Calculated properties

| crystal | symmetry | method | result |
|---|---|---|---|
| Fr2O | Fd-3m | r²SCAN+rVV10 | ΔHf -1.15 eV/atom |
| Lu2HfS5 | C2/m | HSE06 | calculated VBM–CBM gap 2.30 eV |
| BiZnF7 | Imma | HSE06 | calculated VBM–CBM gap 3.12 eV |
| MgAl4As4Te | Pmn21 | r²SCAN+rVV10 | ΔHf -0.65 eV/atom |
| K2CaZrTe4 | P2/m | r²SCAN+rVV10 | ΔHf -1.39 eV/atom |
| monoclinic InTaO4 | - | HSE06 | calculated VBM–CBM gap 5.34 eV |
| MgHg2Te3 | P3m1 | HSE06 | calculated VBM–CBM gap 0.63 eV |
| Cs2KB6O10Br | Cm | r²SCAN | K0 68 GPa |
| Na8Si(SO4)6(0001) | P-3 | r²SCAN+rVV10 | ionization energy (IE) calculated with a semilocal XC functional 7.05 eV; semi-local DFT electron affinity (EA) 0.97 eV |
| BeB12H12 | C2/c | HSEsol | calculated VBM–CBM gap 6.98 eV |
| TiW2Co9 | R-3m | r²SCAN | net spin moment 0.39 μB/atom |
| In5Al7S18 | P1 | HSE06 | calculated VBM–CBM gap 3.50 eV |